Computed values

DFT-r2SCAN gives defect complex V_O + 2 H near the heterointerface of an amorphous SiO₂ film on amorphous InGaZnO₄ (0.8 Å deep in a-InGaZnO₄, measured from interface 1) (remark: one site in one model; a lower structure may be missing; the passivant doesn't stay bonded at the defect; binding against interstitial H probably comes from the glass's unlike sites, not an attraction; includes a wider rearrangement of the stack; an unsure charge correction; its depth differs with its charge; not checked against measurements) a binding energy (positive if bound) relative to 2 separate atoms of interstitial H 4.1 Å into the amorphous SiO₂, Fermi level at mid-gap of amorphous InGaZnO₄ of 2.21 eV.